crystal & case & theory & remark & core-level Ir 4f7/2 binding-energy shift (relative to Ir bonded to 9 C in gaseous Ir(EtCp)(cod), after adding the adsorbate-free surface's work function) [eV] & initial-state part of the Ir 4f7/2 shift (relative to Ir bonded to 9 C in gaseous Ir(EtCp)(cod), after adding the adsorbate-free surface's work function) [eV] & final-state (screening) part of the Ir 4f7/2 shift (relative to Ir bonded to 9 C in gaseous Ir(EtCp)(cod), after adding the adsorbate-free surface's work function) [eV] \\
\hline
Ir(111)-(2×2) with 0.25 ML of O in fcc sites & Ir atom (bonded to 9 C) of intact adsorbed (1,5-cyclooctadiene)(ethylcyclopentadienyl)iridium, surface concentration Γ = 0.98 nm⁻² & r2SCAN ΔSCF on r2SCAN+rVV10 geometries & not checked against measurements; less sure for a transition metal in a compound & 0.76 & 2.32 & -1.56 \\